| crystal | space group | case | functional | result |
|---|---|---|---|---|
| trigonal Co2Ag2In3Sb3 | P3m1 | -2.4% uniaxial strain along [1-100] | rev-vdW-DF2 | electronic density of states near the Fermi level (within about 0.2 eV) 0.597 states/eV per atom; strain energy E_s 1.832 meV/atom; σ (uniaxial, tension positive) -1.273 GPa |
| Pd3S | Cmcm | - | HISS | electronic density of states near the Fermi level (within about 0.2 eV) 0.163 states/eV per atom |
| monoclinic Hg2SiGe2 | Cm | - | r²SCAN | electronic density of states near the Fermi level (within about 0.2 eV) 0.241 states/eV per atom |
| tetragonal CdAgY2 | P4/mmm | - | HSE | electronic density of states near the Fermi level (within about 0.2 eV) 0.565 states/eV per atom; ⟨v_F⟩ 5.391 10⁵ m/s |
| tetragonal Sn2Sc2Mg | P4/mbm | - | optPBE-vdW | electronic density of states near the Fermi level (within about 0.2 eV) 0.465 states/eV per atom |
| tetragonal AlMn3Cr2 | P4/mmm | - | GGA-PBEsol | electronic density of states near the Fermi level (within about 0.2 eV) 0.707 states/eV per atom |
| tetragonal SnAgMn2S4 | I-42m | - | vdW-DF-C09 | electronic density of states near the Fermi level (within about 0.2 eV) 0.549 states/eV per atom; largest local spin magnetic moment μ_spin 3.773 μ_B |
| Heusler AlNi2Ti | - | +1.6% biaxial strain in the (001) plane, other dimensions held | GGA-PBEsol | electronic density of states near the Fermi level (within about 0.2 eV) 0.872 states/eV per atom; ⟨v_F⟩ 2.957 10⁵ m/s; strain energy E_s 7.175 meV/atom; average in-plane normal stress (+ tensile, − compressive) 5.803 GPa |